{"compound": "Zn₆Se₂Te₃S", "space_group": "P1", "method": "DFT (PBEsol)", "bulk modulus [GPa]": 58}
{"compound": "PbCdSeTe", "space_group": "P3m1", "system": "P = 1.5 GPa", "method": "PET-OMat-S+D3(BJ) (machine-learned potential)", "remark": "without LO-TO splitting", "highest zone-center phonon [cm-1]": 170}
{"compound": "LaSn3P4", "space_group": "Pm-3m", "method": "PET-OMAD-S (machine-learned potential)", "bulk modulus [GPa]": 69}
{"compound": "barium nickel trioxide (BaNiO₃)", "space_group": "P6₃mc", "system": "+1.6% strain applied along the [1-100] axis", "method": "hybrid DFT (HSE06)", "calculated smallest direct gap [eV]": 3.193}
{"compound": "Al₃Ta₂", "space_group": "C2/m", "method": "DFT (r2SCAN)", "density [g/cm³]": 8.962, "mean distance to the nearest neighbour [Å]": 2.729, "lattice constant a [Å]": 9.381, "lattice constant b [Å]": 3.673, "lattice constant c [Å]": 6.470, "β of the conventional cell [°]": 132.6}
{"compound": "4H-metallic silver", "system": "under biaxial strain of +1% in the (0001) plane", "method": "DFT (r2SCAN)", "density of states within about 0.2 eV of the Fermi level [states/eV per atom]": 0.267, "mean Fermi velocity [10⁵ m/s]": 14.17, "mean in-plane stress, positive in tension [GPa]": 1.639}
{"compound": "CuNi₂Zr", "space_group": "I4/mmm", "method": "hybrid DFT (HSE06)", "lowest optical phonon at the zone centre (negative if imaginary) [cm⁻¹]": 141.7}
{"compound": "Na6OS2", "space_group": "P-3m1", "method": "DFT (PBEsol)", "static dielectric constant": 20}